Calculated properties

amorphous Si:H (81 at.% Si and 19 at.% H, ρ = 2.066 g/cm³) by DFT (r2SCAN) (remark: a learned potential made the glass) -> ε_s 12.504
amorphous InGeSeS (atomic ratio In:Ge:Se:S = 14:22:6:58) by DFT (r2SCAN) (remark: a learned potential made the glass) -> ε_s 10.379
amorphous Ga₃₀.₃Si₈.₁O₆₁.₆ by DFT (r2SCAN) (remark: a learned potential made the glass) -> ε_s 9.277
amorphous SiN₀.₃₅₁ (ρ = 2.535 g/cm³) by DFT (r2SCAN) (remark: a learned potential made the glass) -> ε_s 14.030
amorphous Hf₂₈.₈Al₂.₇La₂.₇O₆₅.₈ by DFT (r2SCAN) (remark: a learned potential made the glass) -> ε_s 18.568
amorphous B53Mg27Zr20 oxide by DFT (r2SCAN) (remark: a learned potential made the glass) -> ε_s 8.845
amorphous Si53Al24B18Zr5 oxynitride with 22% N by DFT (r2SCAN) (remark: a learned potential made the glass) -> ε_s 6.098
amorphous SiN₁.₀₈₃ (ρ = 2.627 g/cm³) by DFT (r2SCAN) (remark: a learned potential made the glass) -> ε_s 9.714
amorphous Sn₁₈.₆In₁₁Zn₈.₃O₆₂ by DFT (r2SCAN) (remark: a learned potential made the glass) -> ε_s 14.652
amorphous In₃₆.₃W₂.₃O₆₁.₄ by DFT (r2SCAN) (remark: a learned potential made the glass) -> ε_s 15.960
amorphous Zr₁₈.₂Ta₁₁.₃Ti₁.₉O₆₈.₆ by DFT (r2SCAN) (remark: a learned potential made the glass) -> ε_s 20.631
amorphous B₂₅.₇P₈.₆Sr₃O₆₂.₈ by DFT (r2SCAN) (remark: a learned potential made the glass) -> ε_s 4.742
amorphous Hf₂₅.₃Ge₈O₆₆.₇ by DFT (r2SCAN) (remark: a learned potential made the glass) -> ε_s 14.753
amorphous Zr₂₀.₉Ta₉.₃La₁.₉O₆₇.₉ by DFT (r2SCAN) (remark: a learned potential made the glass) -> ε_s 22.136
amorphous Ti53Nb47 oxide by DFT (r2SCAN) (remark: a learned potential made the glass) -> ε_s 26.398
amorphous Hf54Al46 oxide by DFT (r2SCAN) (remark: a learned potential made the glass) -> ε_s 13.939
amorphous Pb₂₁.₇Bi₁₂.₄Ga₁₀.₂O₅₅.₇ by DFT (r2SCAN) (remark: a learned potential made the glass) -> ε_s 20.559
amorphous Si64Al20Zr16 oxide by DFT (r2SCAN) (remark: a learned potential made the glass) -> ε_s 5.610
amorphous Hf₂₁.₁Al₁₀.₄Y₄.₃O₆₄.₂ by DFT (r2SCAN) (remark: a learned potential made the glass) -> ε_s 16.795
amorphous As33Se43S24 by DFT (r2SCAN) (remark: a learned potential made the glass) -> ε_s 9.676
amorphous Ge35Sb13Se52 by DFT (r2SCAN) (remark: a learned potential made the glass) -> ε_s 20.740
amorphous Si–Al–Zr–O–N (22.8 at.% Si, 12.4 at.% Al, 3.5 at.% Zr, 41.7 at.% O and 19.6 at.% N) by DFT (r2SCAN) (remark: a learned potential made the glass) -> ε_s 7.965
amorphous Si94Al6 oxynitride with 38% N by DFT (r2SCAN) (remark: a learned potential made the glass) -> ε_s 5.357
amorphous La48Al23Si19Hf10 oxide by DFT (r2SCAN) (remark: a learned potential made the glass) -> ε_s 16.427